DFT results

reaction Mo(N(CH3)2)4(g) + 7/4 CH3OH(g) → Mo(s) + HN(CH3)2(g) + 7/4 CO(g) + 3/2 N2(g) + 6 CH4(g) / ωB97M(2) with measured sublimation enthalpies (remark: the same calculation in ωB97M-V missed its lab check) / 298 K reaction enthalpy -4.36 eV
the reaction IrH(PF3)4(g) + 1/16 chd(g) → Ir(s) + 4 PF3(g) + 3/8 CH4(g), chd: 1,3-cyclohexadiene / ωB97M-V with measured sublimation enthalpies (remark: this method missed its lab check) / 298 K reaction enthalpy 1.99 eV
reaction Rh(CH2CHCHCH2)Cp(g) + 1/2 CH3CH(CH3)OH(g) → Rh(s) + CpH(g) + 1/2 CH3C(CH2)OH(g) + CH2CHCHCH2(g) / ωB97M-V with measured sublimation enthalpies (remark: this method missed its lab check) / 298 K reaction enthalpy 0.07 eV
reaction Ru(Me-amd)2(CO)2(g) + 10 N2O(g) → Ru(s) + 6 CO2(g) + 4 HCN(g) + 7 H2(g) + 10 N2(g), Me-amd: N,N'-dimethylacetamidinate / ωB97M-V with measured sublimation enthalpies (remark: this method missed its lab check) / 298 K reaction enthalpy -24.94 eV
reaction Ti(N(CH3)2)4(g) + 3/2 [AlCl3]2(g) + 5/2 H2(g) → Al3Ti(s) + 4 CH3NCH2(g) + 9 HCl(g) / ωB97M(2) with measured sublimation enthalpies and rev-vdW-DF2's formation energy of the solid (remark: the same calculation in ωB97M-V missed its lab check) / 298 K reaction enthalpy 15.50 eV
reaction MoH2Cp2(g) + 4 SiH3Cl(g) → MoSi2(s) + CpH(g) + 2 SiCl2(g) + 5/2 C2H2(g) + 13/2 H2(g) / CCSD(T) with measured sublimation enthalpies and rev-vdW-DF2's formation energy of the solid / 298 K reaction enthalpy 5.45 eV
reaction 2 Ni(CH2CHCH2)Cp(g) + 1/2 Si2Cl6(g) + 11/10 H2(g) → Ni2Si(s) + 16/5 CpH(g) + 3 HCl(g) / CCSD(T) with measured sublimation enthalpies and rev-vdW-DF2's formation energy of the solid / 298 K reaction enthalpy 0.72 eV
reaction Co(CH2CHCH2)(CO)3(g) + 2 SiHCl3(g) + 1/2 H2(g) → CoSi(s) + SiCl4(g) + 3/2 C2H4(g) + 3 CO(g) + 2 HCl(g) / ωB97M(2) with measured sublimation enthalpies and rev-vdW-DF2's formation energy of the solid (remark: the same calculation in ωB97M-V missed its lab check) / 298 K reaction enthalpy 4.23 eV